DFT results

According to r2SCAN meta-GGA, Na2CdZn2O4 (No. 12) has a calculated band gap of 1.4 eV.
At the r2SCAN meta-GGA level, SrCe(PO4)2 (C2/m) shows a calculated band gap of 1.6 eV.
According to HSE06 hybrid DFT, Cd5TeS4 (No. 160) has a calculated band gap of 0.6 eV. As measured, CdS0.8Te0.2 (alloy) has an optical gap of 2.0 eV (film, direct allowed transition, Tauc plot).
At the HSE06 hybrid DFT level, Zr3(AsO4)4(O2)2 (No. 2) shows a calculated band gap of 3.1 eV.
According to HSE06 hybrid DFT, RhMoO4 (No. 109) has a calculated band gap of 1.4 eV.
According to r2SCAN meta-GGA, W4Al11 (No. 2) has a calculated band gap of 0.0 eV.
At the HSE06 hybrid DFT level, AcCrO4 (No. 141) shows a calculated band gap of 2.3 eV.
At the HSE06 hybrid DFT level, C14H12CdN4O5S2 (C2/c) shows a calculated band gap of 3.3 eV.
According to HSE06 hybrid DFT, RbCaBr2Cl (No. 127) has a calculated band gap of 5.9 eV.
According to HSE06 hybrid DFT, LaBi2O4Br (No. 123) has a calculated band gap of 2.1 eV.
According to HSE06 hybrid DFT, Fe5O7 (No. 8) has a calculated band gap of 0.8 eV.
According to HSE06 hybrid DFT, Rb2KF6 (No. 6) has a calculated band gap of 3.9 eV.
At the r2SCAN meta-GGA level, Ca2Pt2Si (No. 43) shows a calculated band gap of 0.0 eV.
At the HSE06 hybrid DFT level, AgPa2NbO8 (No. 82) shows a calculated band gap of 3.4 eV.
At the r2SCAN meta-GGA level, Y2Ir7B3 (No. 191) shows a calculated band gap of 0.0 eV.
At the HSE06 hybrid DFT level, KTl3(SeO3)2 (No. 12) shows a calculated band gap of 3.6 eV.
According to HSE06 hybrid DFT, Ca4Mg3H14 (No. 189) has a calculated band gap of 4.2 eV.
At the r2SCAN meta-GGA level, TaCoZn2 (No. 99) shows a calculated band gap of 0.0 eV.
At the r2SCAN+U level, elpasolite Rb2NaFeF6 shows a calculated band gap of 4.0 eV.
At the r2SCAN meta-GGA level, LaRhAl4Ge2 (No. 123) shows a calculated band gap of 0.0 eV.
At the HSE06 hybrid DFT level, FrNa2P (No. 59) shows a calculated band gap of 0.7 eV.
According to HSE06 hybrid DFT, BaSrMg2Sn2 (No. 164) has a calculated band gap of 0.0 eV.
At the HSE06 hybrid DFT level, Ce5Th3N8 (R-3m) shows a calculated band gap of 0.0 eV.
At the HSE06 hybrid DFT level, PtSnO4 (P2/m) shows a calculated band gap of 1.5 eV.